{"formula": "enargite-type Cu₃PSe₄(010) deposited on cubic Si(111)", "xc": "r2SCAN+rVV10", "shortest distance across [Å]": 2.27}
{"formula": "Fm-3m Ag(110) on Cc BiScO3(010)", "xc": "r2SCAN+rVV10", "shortest distance across [Å]": 2.21}
{"formula": "β-In₂S₃(001) deposited on rock-salt CdO(100)", "xc": "r2SCAN+rVV10", "work of separation [J/m²]": 0.743, "shortest distance across [Å]": 2.30, "interface dipole [eV]": 1.42}
{"formula": "Cmcm NiB(010) on P42/mnm MgF2(100)", "xc": "r2SCAN+rVV10", "shortest distance across [Å]": 2.15, "interface dipole [eV]": 0.158}